First-principles data

Crystal  Space group  Case  Method  Result
MgGa10O16  R3m  temperature: 300, grain: 20  GGA-PBEsol  κ_lat,c (300 K, BTE, PBEsol) 12.41 W m-1 K-1
Y3SbO7  Cmcm, No. 63  -  r²SCAN  volume per atom 13.2 Å³ per atom
OsHfSi  Ima2, No. 46  -  r2SCAN, from the optical spectrum  Drude plasma frequency 2.49 eV
ZrFe3  R-3m  (01-18) surface  r²SCAN  work function Φ 3.83 eV
La2Fe2Se5  Cmc21  -  HSE06  calculated E_g^dir 1.30 eV
CuZn2GaS4  I-42m  -  HSE06  aa component of the lattice thermal conductivity tensor at room temperature (phonon Boltzmann equation, DFT-HSE06) 14.59 W m-1 K-1; κ_L along b at room temperature (BTE, HSE06) 14.59 W m-1 K-1; lattice thermal conductivity along the c axis at room temperature (BTE, HSE06) 15.34 W m-1 K-1; mean free path above which phonons carry half of the heat at room temperature (Boltzmann transport, HSE06) 285.8 nm; directionally averaged lattice thermal conductivity κ_L of the isotopically pure crystal at room temperature from the HSE06 phonon BTE 15.04 W m-1 K-1; τ_4ph⁻¹/τ_tot⁻¹ for heat-carrying phonons at room temperature (HSE06, Boltzmann equation) 14.9 %
Ba4SiBr4  C2/m, No. 12  -  G0W0 from r2SCAN (with r2SCAN's spin-orbit coupling added)  calculated E_g^dir (G0W0+SOC) 1.48 eV; calculated direct QP gap minus fundamental QP gap (G_0W_0, SOC included) 0.04 eV
Al3CuP2Se2  P-4m2, No. 115  -  HSE06  calculated E_g^dir 1.92 eV; calculated band gap in the presence of spin-orbit coupling 1.89 eV; calculated density 3.57 g cm⁻³; formation energy with respect to competing phases 8 meV atom⁻¹
LaSF  P4/nmm, No. 129  -  r²SCAN  magnetization M 0.00 Bohr magnetons per atom
chalcopyrite SnZnAs2  -  -  rev-vdW-DF2  magnetization M 0.00 Bohr magnetons per atom
Hf6C  P-3m1, No. 164  spin-orbit: if heavy  the Boltzmann equation for a metal (r2SCAN, scaled by Ziman's formula, with PBEsol's spin-orbit correction)  r2SCAN Ziman electron-phonon resistivity at 77 K, SOC-corrected where applicable 7.70 μΩ·cm
BaW4O12  Im-3m  temperature: 300  Boltzmann equation in the hybrid HSE06  mean frequency-normalised phonon linewidth at room temperature from HSE06 Boltzmann transport 1.41 %; HSE06 BTE fraction of phonon thermal conductivity arising from intermode tunneling at room temperature 4.74 %
Ga2GeS  I-42d, No. 122  -  r²SCAN  largest eigenvalue of κ_lat (r2SCAN, phonon BTE, T = 300 K) 9.36 W m-1 K-1; κ_L(isotopically pure)/κ_L(natural) − 1 (r2SCAN, 300 K) 1.76 %
FeMgLa2O6  C2/m, No. 12  -  r²SCAN  bulk modulus 151 GPa
Mg3MoN4  Pmn21  -  r²SCAN  calculated E_g^dir 3.52 eV
AuAsS  P21/m, No. 11  -  HSE06+D3  calculated bandgap energy 0.66 eV
BiCdSb  P1, No. 1  -  r2SCAN+rVV10  calculated bandgap energy 0.00 eV
monoclinic PbSeO4  -  -  r²SCAN  κ_L along a at room temperature (BTE, r2SCAN) 1.02 W m-1 K-1; lattice thermal conductivity along the b axis at room temperature (BTE, r2SCAN) 0.77 W m-1 K-1; κ_ph ∥ c (300 K, BTE, r2SCAN) 0.86 W m-1 K-1; phonon mean-free-path at a normalised accumulated thermal conductivity of 0.5 at room temperature (Peierls–Boltzmann equation, r²SCAN) 6.1 nm; Tr(κ_L)/3 of the isotopically pure material at room temperature (BTE, r2SCAN functional) 0.82 W m-1 K-1; fractional four-phonon contribution to the inverse lifetime of heat-carrying phonons at room temperature from Boltzmann transport theory at the r2SCAN level 19.9 %
AlHf3B8  P6/mmm, No. 191  -  r²SCAN  fraction of the positive contribution to thermal expansion canceled by modes with negative Grüneisen parameters at room temperature (r2SCAN) 0.00 %; orientationally averaged coefficient of linear thermal expansion α_L at room temperature from fully quasiharmonic r²SCAN calculations 6.5 ppm/K
BaOHI  P63mc, No. 186  (10-10) face  r2SCAN+rVV10  E_vac − E_VBM 5.94 eV
ZrSc4N4  I4/m, No. 87  -  linear response in PBEsol  total EPC strength 0.25
Ni5Se4O12Br2  P-1, No. 2  -  r2SCAN+U with the gap of HSE06, with independent particles  thin-film extinction coefficient (k) at λ = 193 nm 0.66; Re(ñ) of the film at 193 nm 2.41
Ti3VC4  R-3m  -  r²SCAN  calculated density 5.14 g cm⁻³; formation energy with respect to competing phases 12 meV atom⁻¹; atomization energy per atom 7.02 eV/atom; DOS at E_F 0.29 per eV per atom
Mg2Rb2S3  C2/m, No. 12  -  HSE06  calculated bandgap energy 3.33 eV